{"formula": "aqueous acid attack by H₃O⁺ on cluster-modeled SiGe (SiH₃-GeH₃) with hydrolytic Si-Ge bond rupture", "case": "explicit solvation by 3 extra waters, 1 molar etchant, direct channel, not via an adduct", "xc": "ωB97M-V/C-PCM//B3LYP-D4", "remark": "this method missed its lab check; probably too high, as the hydronium must stay beside the bond", "ΔG of the reactant complex vs. separated reactants (25 °C) [kJ/mol]": 48.6, "ΔG(TS) vs. isolated reactants at 25 °C (Si–O formation, Si–Ge scission, 2 H transfers) [kJ/mol]": 173.0, "relative Gibbs energy of the post-reaction complex (25 °C, separated reactants as zero) [kJ/mol]": -6.1}
{"formula": "aqueous-phase reaction Si(OSiH₃)₃-OH + H2O (+ NH₄⁺) breaking the Si-O bond (cluster model of SiO₂)", "case": "microsolvated by 3 extra waters, 1 mol/L etchant, associative route", "xc": "PBE0-D3(BJ)/SMD//B3LYP-D4", "remark": "this method missed its lab check", "ΔG of the reactant complex vs. separated reactants (25 °C) [kJ/mol]": 22.8, "G(TS1) − ΣG(isolated reactants) at 25 °C (Si–O bond formation and 2 H transfers) [kJ/mol]": 85.6, "ΔGIM relative to the sum of the isolated reactants (adduct intermediate, T = 25 °C) [kJ/mol]": 84.6, "relative Gibbs energy of the post-reaction complex (25 °C, separated reactants as zero) [kJ/mol]": 21.1}
{"formula": "Si-Ge bond breaking by H2O in the water-solvated Si(GeH₃)(OH)₂-GeH₃ cluster model of SiGe", "case": "direct path (no adduct), 1 extra explicit water, pure water", "xc": "PBE0-D3(BJ)/SMD//B3LYP-D4", "remark": "this method missed its lab check", "ΔG of the reactant complex vs. separated reactants (25 °C) [kJ/mol]": 8.7, "G(TS1) − G(separated reactants) at 25 °C (forming Si–O and breaking Si–Ge with H transfer) [kJ/mol]": 89.1, "relative Gibbs energy ΔG of the intermediate (bond cleaved, incoming group bound to the central atom, 25 °C, separated reactants as zero) [kJ/mol]": 80.9, "G(TS2) − G(separated reactants) for H transfer at 25 °C [kJ/mol]": 82.0, "relative Gibbs energy of the post-reaction complex (25 °C, separated reactants as zero) [kJ/mol]": -70.4}
{"formula": "the aqueous cleavage of the Si-Si bond of SiH2-Si on an edge of a ten-atom cage cut from silicon and capped with H, as on a (100) face (a cluster model of silicon) by F⁻ with NH4⁺", "case": "3 further explicit waters, etchant at 1 mol/L, its parts already together, associative path", "xc": "PBE0-D3(BJ)/SMD//B3LYP-D4", "remark": "this method missed its lab check", "ΔG of the reactant complex vs. separated reactants (25 °C) [kJ/mol]": 24.9, "relative Gibbs energy of TS1 (Si-F formation, 25 °C, separated reactants taken as zero) [kJ/mol]": 57.8, "ΔG(INT1, adduct) at 25 °C relative to separated reactants [kJ/mol]": 52.6, "ΔG_TS2 (Si-Si breaking, T = 25 °C, relative to the free reactants) [kJ/mol]": 103.9, "relative Gibbs energy ΔG of INT2 (bond cleaved, incoming group bound to the central atom, 25 °C, separated reactants as zero) [kJ/mol]": 79.9, "third transition-state free energy at 25 °C for silicon–oxygen bond formation with hydrogen transfer, referenced to infinitely separated reactants [kJ/mol]": 104.5}
{"formula": "the aqueous cleavage of the Si-N bond of SiF3-NHCH3 (a cluster model of SiCN) by HF", "case": "3 further explicit waters, etchant at 1 mol/L, associative path", "xc": "DLPNO-CCSD(T)/CBS//B3LYP-D4 plus ωB97M-V/SMD solvation", "remark": "this method missed its lab check", "ΔG of the reactant complex vs. separated reactants (25 °C) [kJ/mol]": 30.2, "G(TS1) − ΣG(isolated reactants) at 25 °C (Si–F bond formation and 2 H transfers) [kJ/mol]": 40.3, "ΔG(INT1, adduct) at 25 °C relative to separated reactants [kJ/mol]": 10.8, "free energy of intermediate 2 (an adduct) with respect to the isolated reactants at 25 °C [kJ/mol]": -66.4, "ΔG(isolated reactants → TS3) at 25 °C with the Si-O bond forming in TS3 [kJ/mol]": -51.7, "Gibbs energy ΔG at 25 °C of the third intermediate (an adduct) referenced to infinitely separated reactants [kJ/mol]": -82.2}
{"formula": "the aqueous cleavage of the Sn-N bond of Sn(OH)3-NHSn(OH)3 (a cluster model of the oxidised surface of a nitride of Sn) by OH⁻", "case": "3 further explicit waters, etchant at 1 mol/L, hydrolysis", "xc": "r2SCAN-D4/SMD//B3LYP-D4", "remark": "this method missed its lab check; includes the metal's uptake of water; the metal may hold too few waters; forms with a further bridge, which can be much lower, were left out", "ΔG of the reactant complex vs. separated reactants (25 °C) [kJ/mol]": -171.1, "G(TS) − ΣG(isolated reactants) for Sn–N bond cleavage at 25 °C [kJ/mol]": -106.3, "relative Gibbs energy of the post-reaction complex (25 °C, separated reactants as zero) [kJ/mol]": -171.2}
{"formula": "aqueous-phase scission of the aluminum–nitrogen bond in Al(OH)F(H₂O)-NHAl(OH)₂(H₂O) (a molecular model for AlN) by the OH⁻ ion", "case": "3 extra explicit H2O, [etchant] = 1 M, hydrolysis pathway", "xc": "PBE0-D3(BJ)/SMD//B3LYP-D4", "remark": "this method missed its lab check; includes the metal's uptake of water; the metal may hold too few waters; forms with a further bridge, which can be much lower, were left out", "ΔG of the reactant complex vs. separated reactants (25 °C) [kJ/mol]": -57.7, "G(TS) − ΣG(isolated reactants) for Al–N bond cleavage at 25 °C [kJ/mol]": -8.6, "relative Gibbs energy of the post-reaction complex (25 °C, separated reactants as zero) [kJ/mol]": -88.5}
{"formula": "aqueous cleavage of the Ga-O bond of Ga(OH)2(H2O)-OSn(OH)3 (a cluster model of an oxide of In, Ga, Zn or Sn, such as IGZO or ITO) by H2O2 (keeping its O-O bond)", "case": "3 extra explicit H2O, [etchant] = 1 M, incoming ligand coordinates to the metal first", "xc": "PBE0-D3(BJ)/SMD//B3LYP-D4", "remark": "this method missed its lab check; includes the metal's uptake of water; the metal may hold too few waters; forms with a further bridge, which can be much lower, were left out", "ΔG of the reactant complex vs. separated reactants (25 °C) [kJ/mol]": -53.5, "Gibbs energy of activation for TS1 measured from the separated reactants (Ga-O formation and H transfer, 25 °C) [kJ/mol]": -33.4, "free energy of the second transition state (Ga–O bond breaking) relative to the isolated reactants at 25 °C [kJ/mol]": -9.6, "relative Gibbs energy of the post-reaction complex (25 °C, separated reactants as zero) [kJ/mol]": -36.4}
{"formula": "Si-N bond cleavage in Si(NHSiH₃)₃-NH₂ (silicon nitride cluster model) by HO₂⁻ in water, O-O bond of HO₂⁻ retained", "case": "microsolvated by 3 extra waters, 1 mol/L etchant, associative route", "xc": "r2SCAN-D4/SMD//B3LYP-D4", "remark": "this method missed its lab check", "ΔG of the reactant complex vs. separated reactants (25 °C) [kJ/mol]": 9.5, "relative Gibbs energy of TS1 (Si-O formation, 25 °C, separated reactants taken as zero) [kJ/mol]": 36.0, "ΔG(INT1, adduct) at 25 °C relative to separated reactants [kJ/mol]": 18.1, "G(TS2) − G(separated reactants) for H transfer at 25 °C [kJ/mol]": 30.5, "relative Gibbs energy of the post-reaction complex (25 °C, separated reactants as zero) [kJ/mol]": -33.3}
{"formula": "H₃O⁺-assisted hydrolysis of Si(OH)₃–CH₃ (a cluster mimicking low-k organosilica) at the Si–C bond in water", "case": "dissociative mechanism, 6 additional explicit waters, etchant concentration 1 mol/L", "xc": "PBE0-D3(BJ)/SMD//B3LYP-D4", "remark": "this method missed its lab check; probably too high, as the hydronium must stay beside the bond", "ΔG of the reactant complex vs. separated reactants (25 °C) [kJ/mol]": 15.5, "Gibbs energy of the first transition state relative to the separated reactants (Si-C breaks and H transfer, 25 °C) [kJ/mol]": 166.0, "Gibbs energy of the first intermediate relative to the separated reactants (with the bond broken and nothing in its place, 25 °C) [kJ/mol]": 137.5, "G(TS2) − G(separated reactants) for H transfer at 25 °C [kJ/mol]": 136.6, "ΔG(separated reactants → intermediate 2) at 25 °C (bond cleavage with no replacement) [kJ/mol]": 123.2, "relative Gibbs energy of the post-reaction complex (25 °C, separated reactants as zero) [kJ/mol]": -59.5}
{"formula": "H₃O⁺-assisted cleavage of the Sc–N bond by HF in water for the Sc(OH)F(H₂O)-NHSc(OH)₂(H₂O) cluster model of ScN", "case": "3 extra explicit H2O, [preassociated etchant] = 1 M, via initial coordination of the entering group to the metal", "xc": "PBE0-D3(BJ)/SMD//B3LYP-D4", "remark": "this method missed its lab check; includes the metal's uptake of water; the metal may hold too few waters; forms with a further bridge, which can be much lower, were left out", "ΔG of the reactant complex vs. separated reactants (25 °C) [kJ/mol]": -147.1, "relative Gibbs energy of TS1 (Sc-F formation, 25 °C, separated reactants taken as zero) [kJ/mol]": -118.6, "Gibbs free energy change from the separated reactants to the bond-intact intermediate bearing a new non-water ligand on the metal center at 25 °C [kJ/mol]": -175.6, "ΔG_TS2 (Sc-N breaking + H transfer, T = 25 °C, relative to the free reactants) [kJ/mol]": -128.7, "relative Gibbs energy of the post-reaction complex (25 °C, separated reactants as zero) [kJ/mol]": -231.2}
{"formula": "the aqueous cleavage of the Ga-O bond of Ga(OH)2(H2O)-OSi(OH)3 (a cluster model of a silicate of Ga) by H3PO4", "case": "3 further explicit waters, etchant at 1 mol/L, a path on which the metal first binds the new group", "xc": "r2SCAN-D4/SMD//B3LYP-D4", "remark": "this method missed its lab check; includes the metal's uptake of water; the metal may hold too few waters; forms with a further bridge, which can be much lower, were left out", "ΔG of the reactant complex vs. separated reactants (25 °C) [kJ/mol]": -35.1, "G_rel of the 1st intermediate (intact bond, new metal-bound group other than H2O, T = 25 °C, referenced to separated reactants) [kJ/mol]": -10.7, "G(TS2) − G(separated reactants) for H transfer at 25 °C [kJ/mol]": -14.3, "relative free energy of the bond-intact second intermediate bearing a new non-aqua ligand on the metal (25 °C, sum of isolated reactants set to zero) [kJ/mol]": -50.6, "ΔG of INT3 vs. separated reactants (bond intact, new ligand other than H2O on the metal, 25 °C) [kJ/mol]": -37.2, "TS4 Gibbs energy ΔG referenced to the separate reactants at 25 °C (Ga–O bond rupture) [kJ/mol]": -22.2}
{"formula": "the aqueous oxidation of the Si-Si bond of SiH3-SiH3 (a cluster model of silicon) by HO2⁻", "case": "no further explicit waters, etchant at 1 mol/L, multistep oxidation", "xc": "r2SCAN-D4/SMD//B3LYP-D4", "remark": "this method missed its lab check; with so few waters the separated reactants lie too high, so the etchant seems too reactive", "ΔG of the reactant complex vs. separated reactants (25 °C) [kJ/mol]": 21.8, "relative Gibbs energy of TS1 (Si-O formation, 25 °C, separated reactants taken as zero) [kJ/mol]": 28.4, "free energy ΔG of the first reaction intermediate (scissile bond intact) relative to the separate reactants at 25 °C [kJ/mol]": -18.4, "Gibbs energy of the second transition state relative to the separated reactants, Si–O forms and Si–O breaks, 25 °C [kJ/mol]": 15.9, "free energy of intermediate 2 (an adduct) with respect to the isolated reactants at 25 °C [kJ/mol]": -18.9, "Gibbs energy of the third transition state relative to the separated reactants (Si-O forms, Si-Si breaks and O-O breaks, 25 °C) [kJ/mol]": -20.9}
{"formula": "the aqueous cleavage of the Si-Si bond of SiH(SiH3)2-SiH3 (a cluster model of silicon) by HF", "case": "6 further explicit waters, etchant at 1 mol/L, direct path with no adduct", "xc": "ωB97M-V/SMD//B3LYP-D4", "remark": "this method missed its lab check", "ΔG of the reactant complex vs. separated reactants (25 °C) [kJ/mol]": 26.9, "free energy of the activated complex relative to the isolated reactants, Si-F bond forming as the Si-Si bond breaks with H transfer, 25 °C [kJ/mol]": 117.0, "relative Gibbs energy of the post-reaction complex (25 °C, separated reactants as zero) [kJ/mol]": -41.0}
{"formula": "aqueous-phase scission of the germanium–silicon bond in Ge(SiH₃)(OH)F-SiH₃ (a molecular model for SiGe) by the OH⁻ ion", "case": "microsolvated by 3 extra waters, 1 mol/L etchant, associative route", "xc": "r2SCAN-D4/SMD//B3LYP-D4", "remark": "this method missed its lab check", "ΔG of the reactant complex vs. separated reactants (25 °C) [kJ/mol]": -8.1, "Gibbs energy of activation for TS1 measured from the separated reactants (Ge-O formation and H transfer, 25 °C) [kJ/mol]": 6.3, "ΔG(INT1, adduct) at 25 °C relative to separated reactants [kJ/mol]": -15.8, "free energy of the second transition state (Ge–Si bond breaking) relative to the isolated reactants at 25 °C [kJ/mol]": 69.8, "relative Gibbs energy ΔG of INT2 (bond cleaved, incoming group bound to the central atom, 25 °C, separated reactants as zero) [kJ/mol]": 63.3, "ΔG(separated reactants → H-transfer TS3) at 25 °C [kJ/mol]": 59.5}
{"formula": "the aqueous cleavage of the Ge-Si bond of GeH3-SiH3 (a cluster model of SiGe) by water (helped by NH3)", "case": "3 further explicit waters, etchant at 1 mol/L, direct path with no adduct", "xc": "ωB97M-V/C-PCM//B3LYP-D4", "remark": "this method missed its lab check", "ΔG of the reactant complex vs. separated reactants (25 °C) [kJ/mol]": 39.8, "relative Gibbs energy ΔG of the intermediate (bond cleaved, incoming group bound to the central atom, 25 °C, separated reactants as zero) [kJ/mol]": 143.2, "G(TS2) − G(separated reactants) for H transfer at 25 °C [kJ/mol]": 150.8, "relative Gibbs energy of the post-reaction complex (25 °C, separated reactants as zero) [kJ/mol]": 32.2}
{"formula": "aqueous-phase reaction of H₃PO₄, aided by H₃O⁺, with the silicon nitride model compound Si(OH)₃-NHSi(OH)₃ to break the Si–N bond", "case": "explicit solvation by 3 extra waters, 1 molar etchant in preassociated form, associative channel", "xc": "ωB97M-V/C-PCM//B3LYP-D4", "remark": "this method missed its lab check", "ΔG of the reactant complex vs. separated reactants (25 °C) [kJ/mol]": 17.0, "relative Gibbs energy of TS1 (Si-O formation, 25 °C, separated reactants taken as zero) [kJ/mol]": 54.3, "ΔGIM relative to the sum of the isolated reactants (adduct intermediate, T = 25 °C) [kJ/mol]": -0.6, "free energy of the second transition state (Si–N bond breaking) relative to the isolated reactants at 25 °C [kJ/mol]": 15.6, "relative Gibbs energy of the post-reaction complex (25 °C, separated reactants as zero) [kJ/mol]": -56.5}
{"formula": "the aqueous cleavage of the Ga-As bond of Ga(OH)2(H2O)-AsH2 (a cluster model of GaAs) by water", "case": "3 further explicit waters, in pure water, hydrolysis", "xc": "LC-ωPBE-D3(BJ)/SMD//B3LYP-D4", "remark": "this method missed its lab check; includes the metal's uptake of water; the metal may hold too few waters", "ΔG of the reactant complex vs. separated reactants (25 °C) [kJ/mol]": -0.3, "relative Gibbs energy of the post-reaction complex (25 °C, separated reactants as zero) [kJ/mol]": 2.0}
{"formula": "the aqueous cleavage of the Ge-Si bond of Ge(SiH3)(OH)2-SiH3 (a cluster model of SiGe) by OH⁻", "case": "6 further explicit waters, etchant at 1 mol/L, associative path", "xc": "ωB97M-V/SMD//B3LYP-D4", "remark": "this method missed its lab check", "ΔG of the reactant complex vs. separated reactants (25 °C) [kJ/mol]": 2.4, "G(TS1) − ΣG(isolated reactants) at 25 °C (Ge–O bond formation and 2 H transfers) [kJ/mol]": 26.5, "ΔG(INT1, adduct) at 25 °C relative to separated reactants [kJ/mol]": 17.4, "free energy of the second transition state (Ge–Si bond breaking) relative to the isolated reactants at 25 °C [kJ/mol]": 68.3, "relative Gibbs energy ΔG of INT2 (bond cleaved, incoming group bound to the central atom, 25 °C, separated reactants as zero) [kJ/mol]": 59.3, "ΔG(separated reactants → H-transfer TS3) at 25 °C [kJ/mol]": 69.6}
{"formula": "wet-etch step cleaving the Ge-H bond of GeH(SiH₃)₂-H (SiGe cluster model) with OH⁻ and N(CH₃)₄⁺ in water", "case": "3 additional explicit water molecules, 1 M preassociated etchant, direct pathway without adduct formation", "xc": "ωB97M-V/SMD//B3LYP-D4", "remark": "this method missed its lab check", "ΔG of the reactant complex vs. separated reactants (25 °C) [kJ/mol]": 25.7, "relative Gibbs energy ΔG of the intermediate (bond cleaved, incoming group bound to the central atom, 25 °C, separated reactants as zero) [kJ/mol]": 110.4, "G(TS2) − G(separated reactants) for H transfer at 25 °C [kJ/mol]": 112.4, "relative Gibbs energy of the post-reaction complex (25 °C, separated reactants as zero) [kJ/mol]": 18.5}
{"formula": "Si–Br bond scission by OH⁻(aq) in the Si(SiH₃)₃–Br cluster representing a halogen-etched Si surface", "case": "1 further explicit water, etchant at 1 mol/L, direct path with no adduct", "xc": "ωB97M-V/SMD//B3LYP-D4", "remark": "this method missed its lab check; with so few waters the separated reactants lie too high, so the etchant seems too reactive", "ΔG of the reactant complex vs. separated reactants (25 °C) [kJ/mol]": 28.7, "relative Gibbs energy of the post-reaction complex (25 °C, separated reactants as zero) [kJ/mol]": -116.5}
{"formula": "Si-Ge bond oxidation in an aqueous medium with ClO⁻ as the oxidant (SiGe represented by a SiH(OH)₂-GeH₃ cluster)", "case": "multistep oxidation in 1 M etchant with 3 extra explicit solvent waters", "xc": "ωB97M-V/SMD//B3LYP-D4", "remark": "this method missed its lab check", "ΔG of the reactant complex vs. separated reactants (25 °C) [kJ/mol]": 14.8, "relative Gibbs energy of TS1 (Si-O formation, 25 °C, separated reactants taken as zero) [kJ/mol]": 30.6, "ΔGIM relative to the sum of the isolated reactants (adduct intermediate, T = 25 °C) [kJ/mol]": 22.1, "relative free energy of the second TS (reference: separated reactants), Ge–O bond forming as the Si–Ge and O–Cl bonds break, 25 °C [kJ/mol]": 34.7, "relative Gibbs energy of the post-reaction complex (25 °C, separated reactants as zero) [kJ/mol]": -443.5}
{"formula": "reaction of neutral HF with SiF₃-CH₂OH in water that breaks the Si-C bond (cluster model of an as-made or post-plasma low-k film)", "case": "microsolvated by 3 extra waters, 1 mol/L etchant, associative route", "xc": "DLPNO-CCSD(T)/CBS//B3LYP-D4 plus ωB97M-V/SMD solvation", "remark": "this method missed its lab check", "ΔG of the reactant complex vs. separated reactants (25 °C) [kJ/mol]": 28.8, "G(TS1) − ΣG(isolated reactants) at 25 °C (Si–F bond formation and 2 H transfers) [kJ/mol]": 41.1, "ΔGIM relative to the sum of the isolated reactants (adduct intermediate, T = 25 °C) [kJ/mol]": 2.3, "Gibbs energy of the second transition state relative to the separated reactants (Si-O forms, Si-C breaks and 3 H transfers, 25 °C) [kJ/mol]": 132.4, "relative Gibbs energy of the post-reaction complex (25 °C, separated reactants as zero) [kJ/mol]": -108.5}
{"formula": "oxidative attack of aqueous H₂O₂, accompanied by the F⁻ ion, on the Si–Ge bond of the SiGe model cluster Si(GeH₃)₂(OH)-GeH₃", "case": "3 additional explicit water molecules, 1 M preassociated etchant, stepwise oxidation", "xc": "ωB97M-V/SMD//B3LYP-D4", "remark": "this method missed its lab check", "ΔG of the reactant complex vs. separated reactants (25 °C) [kJ/mol]": 5.1, "Gibbs energy of activation for TS1 measured from the separated reactants (Si-O formation and H transfer, 25 °C) [kJ/mol]": 59.4, "ΔGIM relative to the sum of the isolated reactants (adduct intermediate, T = 25 °C) [kJ/mol]": 51.6, "TS2 free energy at 25 °C referenced to infinitely separated reactants (Ge-O bond making, Si-Ge and O-O bond breaking, H transfer) [kJ/mol]": 79.2, "relative Gibbs energy of the post-reaction complex (25 °C, separated reactants as zero) [kJ/mol]": -432.9}